Compound & Symmetry & Method & Result \\
\hline
Sr2B5O9(OH)·H2O & No. 1 & r²SCAN & bulk modulus B_0 73 GPa \\
Zr3Se2 & I4/mmm & r2SCAN+rVV10 & spectral reflectance R(λ) at 450 nm 33 %; spectral reflectance R(λ) at 550 nm 40 %; spectral reflectance R(λ) at 633 nm 42 %; spectral reflectance R(λ) at 650 nm 43 % \\
Rb2AgVSe4 & No. 70 & r2SCAN+rVV10 & mean Bader charge on rubidium atoms 0.82 e; mean Bader charge on silver atoms 0.24 e; mean Bader charge on vanadium atoms 1.42 e; mean Bader charge on selenium atoms -0.82 e \\
Rb2EuF4 & No. 139 & r²SCAN & cell volume per atom 23 Å^3/atom \\